monolayer α-In2Se3-type Ga2Se2Te whose planes run Se, Ga, Se, Ga, Te from the bottom, polar phase with the 4-coordinated metal on the bottom, coherent switching at fixed cell from the state with the 4-fold metal below and 6-fold above, s: path length over all atoms / r²SCAN+rVV10 (remark: not checked against measurements) / Δz of the middle anion above the metals' average at s = 2.52 Å: -0.03 Å / Δz of the middle anion above the metals' average at s = 2.83 Å: -0.10 Å / Δz of the middle anion above the metals' average at s = 3.24 Å: -0.17 Å / Δz of the middle anion above the metals' average at s = 3.64 Å: -0.25 Å / Δz of the middle anion above the metals' average at s = 4 Å: -0.32 Å / Δz of the middle anion above the metals' average at s = 4.35 Å: -0.36 Å